Computed values

* 180° domain wall on (112̄0) in R3c LiTaO₃, the Y wall, at -2% biaxial strain across the polar axis: r2SCAN+rVV10 domain wall thickness 2ξ from a hyperbolic tangent fit 2.8 Å